First-principles data

Formula & Symmetry & Theory & N(E$_{F}$) including spin-orbit coupling [per eV per atom] \\
\hline
Ag2Te & P4212 & r2SCAN+rVV10 & 0.017 \\
monoclinic Cl$_{12}$CuFr$_{4}$Sb$_{2}$ & C2/m & r2SCAN+rVV10 & 0.11 \\
monoclinic As$_{4}$HfNi$_{3}$PdTi$_{2}$ & Pm & r2SCAN meta-GGA & 0.18 \\
Sc6IrAg5 & Immm & r2SCAN meta-GGA & 0.66 \\
Rh2Pt3Sn & Fddd & r2SCAN meta-GGA & 1.02 \\
Zr6SnBi & Amm2 & r2SCAN meta-GGA & 0.66 \\
ScHfSn & P4/nmm & r2SCAN meta-GGA & 0.51 \\
tetragonal NiPt$_{9}$Sn$_{2}$ & P4/mmm & r2SCAN meta-GGA & 0.59 \\
SrIr2Al10 & Cmcm & r2SCAN meta-GGA & 0.14 \\
RhPdAuSn & Pmmm & r2SCAN meta-GGA & 0.33 \\
cubic BiMgZn$_{4}$ & F$\bar{4}$3m & r2SCAN meta-GGA & 0.29 \\
tetragonal As$_{2}$Ni$_{4}$Yb & P4$_{2}$/mnm & r2SCAN meta-GGA & 1.15 \\